Calculated properties

| crystal | symmetry | system | functional | remark | result |
|---|---|---|---|---|---|
| methanol on the bare IrO2(110) surface | - | coverage 0.83 × 10¹⁴ cm⁻², molecular state | r²SCAN+rVV10 | this method missed its lab check; the thin slab distorts | adsorption energy (negative if bound) -2.24 eV |
| Ge(111) with a monolayer of H (one on each outermost Ge atom) | - | etch step (*Ge)GeCl3 + H2O(g) → *GeH + GeCl3(OH)(g) (H2O breaking the last Ge-Ge back bond), periodic slab with a lateral area of 1.25 nm² | r²SCAN+rVV10 | - | length of the new germanium–hydrogen bond in the reaction product 1.54 angstrom |
| rutile GeO2 | P42/mnm | Al on Ge's site next to Al on Ge's site, charge -1, spin 1/2, about Cs symmetry, nucleus: Ge with 6 O at 1.84 to 1.97 Å, 1.97 Å from the atom with the most spin | hybrid DFT (HSE06) | the isotropic part lacks core polarization | germanium-73 hyperfine tensor eigenvalue closest to zero 7.62 MHz; ⁷³Ge A-tensor principal component (second largest in magnitude) 7.98 MHz; largest-magnitude principal value of the ⁷³Ge hyperfine tensor 8.73 MHz |
| amorphous ternary oxide containing indium and zinc in a mole ratio of 2 to 1 | - | Zn atom (bonded to 4 O; 3.53 Å from the defect) at an O vacancy holding one H (charge -1; as H on metal; the missing O was bonded to 3 In and 1 Zn; nearest metals In at 1.9 Å, In at 2.1 Å, In at 2.6 Å, Zn at 2.7 Å and In at 2.9 Å) | DFT (r2SCAN) | not checked against measurements; a learned potential made the glass; it may ionize in a larger cell; metals trap two of the electrons, and in HSE06 such forms are almost never as stable as charge +1; without the cell's charged background, about 0.2 eV higher per unit of positive charge; with the core hole its sign may differ | ΔE_B(Zn 1s, initial state) with respect to the pristine-film Zn average 0.23 eV; initial-state Zn 1s core-level shift (CLS) from the same atom's binding energy in the pristine structure -0.28 eV |
| amorphous ternary oxide containing indium and gallium in a mole ratio of 3 to 1 | - | O atom (bonded to 3 In; 3.07 Å from the defect) at an O vacancy with one H 3.7 Å away (charge -1; as H on metal; the missing O was bonded to 2 In and 1 Ga; the metals nearest to the vacant site are In at 2.0 Å, In at 2.0 Å, In at 3.4 Å, In at 3.4 Å and In at 3.5 Å) | HSE06 on r²SCAN geometries | such values missed their lab check; a learned potential made the glass; metals trap two of the electrons, and in HSE06 such forms are almost never as stable as charge +1 | ¹⁷O QCC (C_Q) 5.66 MHz |
| TaN(001)/a-Al2O3/TaN(001) stack with 4.8 extra O atoms per nm² | - | added F atom (bonded to 1 Al at 1.91 Å and 1 Ta at 2.21 Å with an angle of 173°; 2.1 Å into the amorphous Al2O3 from the electrode's outer plane) at F on O's site (2.1 Å into the amorphous Al2O3 from the electrode's outer plane) in a stack | LAK ΔSCF on r²SCAN geometries | atoms' shifts narrowly missed their lab check; one small model of the interface; the stack has a lower, rebuilt form; the oxide's binding energies are probably too high | F 1s XPS peak position in binding energy (E_F = 0, calibrated to one measured peak) 686.54 eV |
| adsorbed RuF5 on Ru(0001) with preadsorbed F at 11.8 atoms/nm² | - | simulation cell of 1.02 nm² in the surface plane | rev-vdW-DF2 | an adsorbed state may be short-lived | shortest bond from adsorbate Ru to surface Ru 2.49 angstrom; nearest-neighbour F_ads–Ru_surf distance 2.07 angstrom; d_max(Ru-F) within the adsorbate 2.01 angstrom |
| amorphous In-Ga-Zn oxide (In:Ga:Zn = 4:1:1) | - | O atom (neighbours Ga at 1.87 Å (which has 4 O), Ga at 1.98 Å (4 O), Zn at 2.05 Å (3 O), In at 2.18 Å (5 O); 2.54 Å from the defect) at an O vacancy (charge 0; the missing O was bonded to 2 In, 1 Ga and 1 Zn; nearest metals Zn at 1.7 Å, Ga at 1.7 Å, In at 2.4 Å, In at 2.4 Å and Ga at 3.3 Å) | r²SCAN with a full core hole | such values missed their lab check; a learned potential made the glass | shift in the O K-edge absorption threshold with respect to the same atom without the defect -0.41 eV; shift in the center of gravity of the O K-edge absorption relative to the same atom without the defect -0.07 eV |
| OH-terminated m-HfO2(001) (7.6 bridging OH nm⁻²) | - | Cl atom (in AlCl2; bonded to Al, and to Hf of the surface; accepting an H bond from O) of reacted AlCl3 (split into AlCl2 (on Hf and O) and Cl (on Hf)), at a coverage of 0.95/nm² | r²SCAN ΔSCF on r²SCAN+rVV10 geometries | not checked against measurements; other products may be lower | Cl 2p3/2 core-electron binding energy shift (ΔCEBE) relative to Cl bound to Al in an isolated AlCl3 molecule -2.53 eV; initial-state component of the Cl 2p3/2 binding energy shift with respect to Cl bound to Al in gaseous AlCl3 -1.01 eV; final-state contribution to the Cl 2p3/2 core-level shift relative to Cl bonded to Al in gas-phase AlCl3 -1.52 eV |
| hexagonal boron nitride | - | B–B complex (B_N–B_N), at the measured lattice, charge +1, spin 1/2, about Cs symmetry, nucleus: B with 4 B at 1.56 to 1.81 Å, part of the defect and with the most spin, mean of 2 alike | r²SCAN on HSE06 geometries | - | e²qQ/h for ¹¹B 4.24 MHz; net unpaired spin inside the atomic Voronoi polyhedron 0.235 electrons |
| Σ5 (310)[001] symmetric tilt grain boundary in CsCl-type NiAl | - | tensile test perpendicular to the GB plane at 0 K with fixed in-plane lattice parameters, 112-site bicrystal 5.7 Å wide at its narrowest, GBs 13 Å apart, E_cut = 450 eV | DFT-PBEsol | not checked against measurements; usually a few % past an instability | σ_ideal (peak normal tensile stress) 21.1 GPa |
| a free-standing (001) film of 6 cation layers cut from polar orthorhombic (Pca21) ZrO2 | - | polar axis c, 1×2 cell, with 2 × (OH⁻ added on the positive face and H⁺ added on the negative face), doped with 1 Sn for Zr per 53 Å² cell, dopants in the middle layers | LDA on r²SCAN+rVV10 geometries | not checked against measurements | solution energy (taking up rutile SnO2 and giving off monoclinic ZrO2) 0.370 eV per Sn |
| SiH3Cl on the Ni/Si-terminated (111) surface of NiSi at an initial CO coverage of 8.6 nm⁻² | - | simulation cell of 1.16 nm² in the surface plane | rev-vdW-DF2 | the surface itself rearranges | Si–H bond length in the adsorbate 1.48 angstrom; Si–Cl bond length in the adsorbate 2.09 angstrom |
| O vacancy with added N near the amorphous HfO2/amorphous InGa3Zn2O8 interface | - | 1.0 Å into the a-HfO2 from interface 1 | TASK | one site in one model; shallow levels aren't counted; the defect moves or rebonds away from this site; includes a wider rearrangement of the stack; a more oxidized form may be more stable | equilibrium charge state for E_F = E_VBM of a-InGa3Zn2O8 5 e |
| In-Ga-Zn oxide (amorphous, 3:1:2 metal atomic ratio) | - | Ga atom (bonded to 4 O; 3.03 Å from the defect) at an O vacancy holding two H (charge 0; as two H on metals; the missing O was bonded to 4 In; nearest metals In at 2.1 Å, In at 2.2 Å, In at 2.5 Å, In at 2.5 Å and Ga at 3.6 Å) | DFT (r2SCAN) | such values missed their lab check; a learned potential made the glass | ⁷¹Ga quadrupolar coupling constant C_Q 10.1 MHz; EFG asymmetry parameter η 0.79 |
| wurtzite GaN | P63mc | Be on Ga's site next to P on N's site, charge 0, spin 1/2, about Cs symmetry, nucleus: N with 1 Be at 1.74 Å and 3 Ga at 1.94 to 1.97 Å, 3.02 Å from the atom with the most spin | r²SCAN on HSE06 geometries | in a test radical the isotropic part was over 25% off the all-electron value | isotropic ¹⁴N hfcc 11.3 MHz; nitrogen-14 anisotropic hyperfine parameter (A∥ − a)/2 4.09 MHz |